Within HSE, interstitial H near the Al<sub>2</sub>O<sub>3</sub>/Ge(001) interface (0.3 Å into the Ge from interface 2, the lower (001) face of Ge against Al2O3, bonded to 1 O at charge +1, bonded to 1 O at charge -1) (remark: one site in one model; the H stays a proton, with its electrons on the stack's own atoms; its depth differs with its charge; this method missed its lab check) is found to have a +1/-1 CTL with respect to the VBM of Ge of 0.42 eV, a distance of the (+1/-1) trap level below E<sub>C</sub> of Ge of 0.24 eV, a (+1/-1) charge transition level above the a-Al<sub>2</sub>O<sub>3</sub> VBM of 2.68 eV and a depth of the (+1/-1) defect level below the conduction band edge of amorphous Al<sub>2</sub>O<sub>3</sub> of 2.76 eV.

an O vacancy with added F near the interface of amorphous Al2O3 on β-Ga2O3(-201) (5.0 Å into the amorphous Al2O3 from interface 1) was studied in HSE (remark: one site in one model; shallow levels aren't counted), where its stable charge across the gap of β-Ga2O3 equals 1 e.

A Ga atom (bonded to 5 O; to 6 O without the defect; 3.87 Å from the defect) at an O vacancy with one H 2.7 Å away (charge -1; as H on metal; the missing O was bonded to 1 Ga and 2 Zn; the metals nearest to the vacant site are Ga at 1.4 Å, Zn at 1.8 Å, Ga at 2.9 Å, Zn at 3.4 Å and Ga at 3.7 Å) in amorphous InGaZnO4 of low density (5.53 g/cm³) was studied in LAK on r²SCAN geometries (remark: such values missed their lab check; a learned potential made the glass; metals trap two of the electrons, and in HSE06 such forms are almost never as stable as charge +1), where its C_Q(⁷¹Ga) equals -27.9 MHz.

CH<sub>3</sub> adsorbed on the mixed aluminum/rhodium-terminated (110) face of RhAl already covered with 3.0 PF<sub>3</sub> species per square nanometer (1.01 nm² surface supercell) was studied in RPBE//rev-vdW-DF2 (remark: the same calculation in rev-vdW-DF2 missed its lab check on clean surfaces), where its binding energy to the surface (negative if bound) equals -1.37 eV and its E<sub>ads</sub> − E<sub>ads</sub>(clean surface), positive if weaker equals -0.01 eV.